Simulation summary

formula & system & functional & remark & defect formation energy [eV] \\
\hline
CaF2-type CoSi2 & neutral interstitial cobalt, Si-rich case, periodic cell with 24 atoms & r²SCAN & doubtful: it includes the strain energy of another functional's geometry & 1.12 \\